First-principles data

compound; space group; case; experimental value; theory; remark; result
NbO6Pb2Sc; Pmm2; -; -; DFT-r2SCAN; doubtful; CBM effective mass 0.99 mₑ
hexagonal GaTe; P63/mmc; -; GaTe (C2/m): formation enthalpy -78.8 kJ/mol (298 K, calorimetry); rev-vdW-DF2; -; formation energy from the elements -0.32 eV/atom
rocksalt OZn; -; (001) plane strained biaxially by -1%; -; PET-MAD-S 1.6+D3(BJ) (machine-learned potential); -; softest optical mode frequency at q = 0 (negative if unstable) 230.6 cm^-1
CoCrFeNi; Pmm2; -; CoCrFeNi (fcc, Fm-3m): bulk modulus 206 GPa (third-order Birch-Murnaghan fit, high-pressure XRD); MACE-MPA-0 (machine-learned potential); -; bulk modulus B 172 GPa
Ti4GeSi7; C2; -; -; DFT-PBEsol; -; formation energy from the elements -0.64 eV/atom
ordered In1.5Ga0.5O3; R3; -; -; DFT-PBE; -; formation energy from the elements -1.60 eV/atom
CN3Nb4; Imm2; uniaxial ε_[010] = +3.6%, ε⊥ = 0; -; DFT-PBEsol; -; "near-Fermi-level density of states (DOS, window half-width ≈ 0.2 eV) 0.413 states/eV per atom; strain energy per atom 32.65 meV per atom; uniaxial stress (tension positive) 26.24 GPa"
ordered Zn0.25Cd0.75Te; P-43m; -; -; mBJ; -; calculated minimum direct energy gap 1.800 eV